Simulation summary

| Compound | System | Theory | Remark | Binding energy (positive if bound) relative to 3 separate atoms of interstitial H 7.0 Å into the 4H-SiC (Fermi level at the VBM of 4H-SiC) [eV] | Binding energy (positive if bound) relative to 3 separate atoms of interstitial H 7.0 Å into the 4H-SiC (Fermi level at mid-gap of 4H-SiC) [eV] |
|---|---|---|---|---|---|
| Si vacancy with added 3 H near the interface of SiO2 on the polar faces of 4H-SiC | 0.7 Å into the 4H-SiC from interface 1, the Si face, (0001), of 4H-SiC against SiO2 | HSE | one site in one model; the defect moves or rebonds away from this site; includes a wider rearrangement of the stack; not checked against measurements | 2.99 | 10.44 |